Compound	Space group	System	Method	Remark	Electron affinity [eV]	measured
CaNb2O6 (010) surface	C2/m	7.6 Å film	GGA-PBEsol	-	3.0	-
ordered In0.5Al0.5Se (010) surface	P-1	10.1 Å film	HSE	-	3.8	-
Te2Se	-	neutral Te vacancy (6-fold site) in a sheet, 48-atom cell	LDA	doubtful: the cells may differ in a second way, such as a distortion that only some of them made, so their differences needn't come from the stated change	5.0	-
K2PbSn2Se4 (010) surface	C2/m	6.2 Å film	HSE	-	3.1	-
Te	Pm-3m	(111) surface, 10.9 Å film	HSE	-	5.5	Te (P3121): electron affinity = 4.6 eV
ordered Cd0.75Zn0.25Se0.75Te0.25 (010) surface	Cm	4.3 Å film	GGA-PBEsol	-	3.6	-
Li2PtH6 (111) surface	Fm-3m	3.8 Å film	TASK	-	1.6	-
CsGeSbBr6 (11-20) surface	P312	7.2 Å film	r²SCAN	-	3.4	-
Rb2NbO3F	-	(100) film, about 10 Å thick, with K for the outermost Rb	HSEsol	-	3.0	-
NiBiO4 (100) surface	I41md	10.0 Å film	HSE	-	6.8	-
full-Heusler Ba2AuSb (110) surface	-	8.6 Å film	r2SCAN+D3(BJ)	-	2.6	-
In5GaSe3S3	Cm	sheet, 2 layers	rev-vdW-DF2	-	4.7	-
ordered In0.8Ga0.2P (100) surface	I-4m2	6.1 Å film	r2SCAN+D3(BJ)	-	4.6	-
NiPSe3	R-3	nanosheet, 2 layers	TM	not the ground state	4.8	-
zinc-blende InP	F-43m	(110) surface, 18.7 Å film	HSE	-	3.9	electron affinity = 4.38 eV (single crystal, (110) face, photoelectric threshold minus gap)
Cs2NaFeH6 (11-20) surface	P-3m1	12.3 Å film	GGA-PBEsol	-	2.2	-
vacancy-ordered double perovskite Cs2TeCl6 (111) surface	Fm-3m	6.0 Å film	optB88-vdW	-	3.5	-
Ca2AsH	P4/nmm	(100) surface, 10.9 Å film	r²SCAN	-	1.6	-
MgY2Te4	C2/m	(001) surface, 13.1 Å film	HISS	-	4.3	-
MgHgS2	Cm	(010) surface, 3.8 Å film	HSE	-	3.4	-
InGaAlAs3 (11-20) surface	P3m1	10.3 Å film	MGGAC	-	4.2	-
Mg3Se2Te (010) surface	Cc	13.0 Å film	HSE	-	3.2	-
Sn3S4Se2	C2/m	sheet, 2 layers	r2SCAN+D3(BJ)	-	5.2	-
Cs2MgCl4	I4/mmm	(100) surface, 10.1 Å film	r²SCAN	-	0.9	-